Simulation summary

Formula & Space group & System & Method & Remark & Conduction-band effective mass [m_e] \\
\hline
ilmenite NaSbO$_{3}$ & - & - & r2SCAN & - & 0.41 \\
HfPt$_{3}$Se$_{4}$Te$_{4}$ & #156 & 2D sheet, 1-layer & rev-vdW-DF2 & - & 0.21 \\
Ca2Sn2SiGeO10 & C2 & - & PBEsol & - & 0.38 \\
Sn2GeSi5 & Pm & - & r2SCAN & doubtful & 0.34 \\
SnPbZrTiO$_{6}$ & #44 & - & r2SCAN & doubtful & 0.98 \\
CdI2-type HfSe$_{2}$ & - & 2D sheet, 4-layer-thick film & optB88-vdW & - & 0.35 \\
Sn$_{2}$SSe & #38 & 2D sheet, 2-layer-thick film & LDA & - & 0.09 \\
Sn3GeO4 & - & sheet & LDA & - & 0.83 \\
ScIn2Al3Mg3O12 & Cm & - & LAK & - & 0.38 \\
Bi$_{2}$TaNbO$_{8}$ & #6 & - & PBEsol & - & 1.07 \\
Sn$_{3}$PtSe$_{8}$ & #12 & - & rev-vdW-DF2 & doubtful: the gap is so narrow that the bands may be inverted & 0.32 \\
KNaI2 & R-3m & - & PW91 & - & 0.31 \\
Cs2H4AsPO8 & Pm & - & PBEsol & - & 0.58 \\
Al$_{2}$Ga$_{4}$P$_{3}$As$_{3}$ & #8 & - & LDA & - & 0.15 \\
HfSnZr2O8 & - & sheet & PBEsol & - & 0.39 \\
In2AlGaP3As & Amm2 & - & GLLB-SC & - & 0.13 \\